Computed values

[r2SCAN] monoclinic Li3Te2 [C2]: E_form = -1.06 eV atom⁻¹
[r2SCAN] orthorhombic AgFeS2 [Pna2_1]: ρ = 4.54 g/cm³, signed distance to the hull of all other phases (positive above) = -29 meV/atom, cohesion energy = 3.80 eV atom⁻¹ [expt.: AgFeS2 (chalcopyrite, I-42d): density 4.53 g/cm³]